Computed values

At the LDA level, monoclinic Cd4Se2STe (Pm, #6) shows a maximum zone-centre vibrational frequency of the computational cell of 269.9 1/cm.

According to PBE, N substituting for C in Si2GeC (P63mc) (1 in 8) has an average DOS within approximately ±0.4 eV of the Fermi level of 0.209 states/eV per atom.

According to PBEsol, orthorhombic SnSi(100) (Pmma, #51) (4.2 Å film, hydrogen-capped) has a z_max − z_min of the non-H nuclei in the slab of 2.302 Å and a smallest separation between two non-hydrogen atoms of 2.346 Å.

At the PBE0@PBE level, trigonal HfAl2CdO6 (P-3m1, #164) shows a computed widest band gap in the vicinity of the Fermi level of 4.137 eV and a computed E_LUMO − E_HOMO of 4.137 eV.